DFT results

formula & space group & system & functional & remark & result \\
\hline
reaction Ru(cymene)(chd)* → Ru(cyclo[CH2CHCHCHCHCH])(cymene)* + H* on Ru(0001) precovered with 7.5 O per nm² & - & 1.59 nm² cell, chd: 1,3-cyclohexadiene, cymene: p-cymene & r²SCAN+rVV10//rev-vdW-DF2 & the same calculation in rev-vdW-DF2 missed its lab check on clean surfaces' barriers; any barrier to entering the layer is left out & apparent activation barrier, referenced to the gas-phase reactant -1.00 eV \\
amorphous indium-zinc oxide (1:1 In:Zn) & - & In atom (bonded to 6 O; to 5 O without the defect; 2.84 Å from the defect) at interstitial H (charge +1; as a hydroxyl; nearest metals In at 2.6 Å, In at 2.7 Å, In at 2.8 Å, Zn at 3.0 Å and In at 3.1 Å) & LAK on r²SCAN geometries & such values missed their lab check, which had only other elements; a learned potential made the glass & ¹¹⁵In quadrupolar coupling constant C_Q -182 MHz \\
a-InGaZnO (In:Ga:Zn = 3:2:1) & - & O atom (bonded to 2 In and 1 Ga at 1.83 to 2.20 Å), pristine structure from quench run 8 & r²SCAN & such values missed their lab check; a learned potential made the glass & ¹⁷O quadrupolar coupling constant C_Q 4.58 MHz; quadrupolar asymmetry 0.25 \\
cubic MgO & Fm$\bar{3}$m & point defect Cu$_{\mathrm{Mg}}$, charge +1, spin 1, about Oh symmetry, nucleus: Mg with 6 O at 2.08 to 2.11 Å, 2.98 Å from the atom with the most spin, mean of 12 alike & PBEsol on HSE06 geometries & the isotropic part lacks core polarization & isotropic part of the ²⁵Mg hyperfine tensor 0.47 MHz; axial component b of the ²⁵Mg hyperfine tensor (A$_{∥}$ = A$_{iso}$ + 2b) -0.11 MHz \\
(111)-oriented CoSi$_{2}$ with a bare surface ending in the atomic planes Si, Co, Si & - & surface Si atom (bonded to 3 Co and 3 Si, and to F of the adsorbate; level with the adsorbate-free surface's top heavy atom; one of 2 alike) beside intact adsorbed TaF5, surface coverage 0.91 nm⁻² & r²SCAN+rVV10 & partly dissociated, with a bond stretched by over 18% & minimum Si–Co bond length 2.26 Å; longest Si–Co bond length 2.29 Å; length of the shortest silicon–silicon bond 2.56 Å; longest Si-Si bond distance 2.60 Å; bond length between surface Si and adsorbate F 1.69 Å \\
bare α-quartz SiO$_{2}$(0001), closed by siloxane bridges & - & O atom (bonded to C and Al, and to Si of the surface) of intact adsorbed AlMe2(OiPr), surface coverage 0.70 nm⁻² & HSE06 ΔSCF on r²SCAN+rVV10 geometries & not checked against measurements & ΔE$_{B}$(O 1s) relative to gas-phase Al(CH3)2(OiPr) (O bonded to C and Al) 1.20 eV \\
single W atom adsorbed at an A-type, square-microfaceted step of Rh(111) & - & - & transition-state theory on RPBE with PBEsol's prefactor & the same calculation in r2SCAN+rVV10 missed its lab check on barriers; the adatom is metastable, as it's lower once it enters or rearranges the surface & rate constant k(25 °C) per path for hops along the step's lower edge 0.010 s⁻¹; rate constant k(100 °C) per path for hops along the step's lower edge 8.2 s⁻¹; rate constant k(250 °C) per path for hops along the step's lower edge 17000 s⁻¹; rate constant k(400 °C) per path for hops along the step's lower edge 1.2e+06 s⁻¹ \\
tetragonal ordered AlSb$_{0.5}$As$_{0.5}$ & P$\bar{4}$m2 & point defect Ru$_{\mathrm{i}}$, atomically ordered alloy & HSE & a lower state may be missing; spin-orbit coupling matters here, and is left out; less sure for a partly filled d or f shell; this method missed its lab check & ε(1+/0) − E$_{v}$ 0.77 eV; E$_{c}$ − ε(1+/0) 0.58 eV \\
the aqueous cleavage of the W-O bond of WO2(OH)-OWO2OH (a cluster model of WO3) by F⁻ & - & 1 further explicit water, etchant at 1 mol/L, a path on which the metal first binds the new group & ωB97M-V/SMD//B3LYP-D4 & this method missed its lab check; includes the metal's uptake of water; the metal may hold too few waters; with so few waters the separated reactants lie too high, so the etchant seems too reactive; forms with a further bridge, which can be much lower, were left out & electronic complexation energy (reactant complex minus separated reactants) -118.0 kJ/mol; electronic energy of the first transition structure (W–F formation accompanied by H transfer) measured from the reactants at infinite separation -107.0 kJ/mol; electronic energy of the uncleaved intermediate with a new non-water group attached to the metal, relative to the sum of the isolated reactant energies -166.6 kJ/mol; electronic energy of the second transition state relative to the separated reactants (W-O forms, W-O breaks and H transfer) -112.1 kJ/mol; E$_{elec}$(PC) rel. to isolated reactants -121.8 kJ/mol \\
AlH2I adsorbed on Al/Cu-terminated η2-CuAl(001) (axes b < c < a) & - & - & detailed balance with unit sticking on optB88-vdW//rev-vdW-DF2 & the same calculation in rev-vdW-DF2 missed its lab check on binding energies & log10 of the desorption rate constant in s⁻¹ at 200 °C -5.6; log10 of the desorption rate constant in s⁻¹ at 300 °C -1.6; log10 of the desorption rate constant in s⁻¹ at 400 °C 1.1 \\
an In vacancy near the interface of HfO2 on In-terminated InAs(001) & - & 0.2 Å into the InAs from interface 2, the lower cation-terminated (001) face of InAs against HfO2, at a site bonded to 2 As + 3 O, Fermi level at the VBM of InAs, against tetragonal In & HSE & one site in one model; includes a wider rearrangement of the stack; the defect moves or rebonds away from this site; not converged with the cell's size; a hybrid's energy for a metal is a doubtful reference; not checked against measurements & ΔH$_{f}$ (q = +1) 1.40 eV; ΔH$_{f}$ (q = -3) 3.98 eV \\
Hf(OH)$_{3}$-OHf(OH)$_{3}$ + H2C2O4 Hf-O bond-cleavage step in water, on a cluster model of HfO$_{2}$ & - & 3 additional explicit water molecules, 1 M etchant, pathway in which the metal first binds the incoming group & ωB97M-V/SMD//B3LYP-D4 & this method missed its lab check; the metal has fewer neighbors than in many solids, so may react far more easily than its film; the metal may hold too few waters; ωB97M-V's barriers on metals are below measured ones; forms with a further bridge, which can be much lower, were left out & Gibbs energy of activation at 25 °C taken as the largest increase from the reactants or any preceding minimum on or off the reaction path 53.4 kJ/mol; log10(k$_{Eyring}$/s⁻¹) per bond at 25 °C with 1 mol/L etchant 3.4 \\